First-principles data

Task: estimate the r2SCAN result for the chromium bromide CrBr2 (C2/m, monoclinic) (pressure: 3 GPa) (remark: not the ground state).
Answer: magnetic moment 1.33 μB/atom

Q: What does LDA give for C1 Ge8 Si7 (Cm, monoclinic) (pressure: 6 GPa)?
A: The DOS within ~0.4 eV of EF is 0.081 states/eV per atom.

Q: What does PBE give for Na3CuI4 (R-3m)?
A: The average electron effective mass is 0.26 m_0.

Q: What does PBEsol give for Hf2 O8 Si1 Zr1 (I-4m2, tetragonal) ((001) in-plane biaxial strain of +1.5%)?
A: The energy relative to the unstrained structure is 5.640 meV/atom and the half-trace of the in-plane stress tensor (compression negative) is 5.115 GPa.

Q: What does PET-MAD-S 1.6 (machine-learned potential) give for the hafnium titanium oxide HfTiO4 (P2_1/c, monoclinic) (-2% strain applied along the [100] axis) (remark: without LO-TO splitting)?
A: The ω_max(Γ) is 802 cm⁻¹.

Task: estimate the MACE-MPA-0 (machine-learned potential) result for the Au-Ag-Ga compound AuAgGa2 (Fm-3m, cubic) (same cell size and shape as AuScGa2).
Answer: lowest zone-center optical phonon frequency (negative if imaginary) 55.27 cm⁻¹

Q: What does HSEsol give for the sodium lithium bromide Na4LiBr5 (I4/mmm, tetragonal)?
A: The calculated band gap Eg is 5.12 eV.

Task: estimate the PET-OMAD-S (machine-learned potential) result for AlB2-type NbB2 ((0001) in-plane biaxial strain of +2.4%).
Answer: energy relative to the unstrained structure 16.34 meV/atom and half-trace of the in-plane stress tensor (compression negative) 10.91 GPa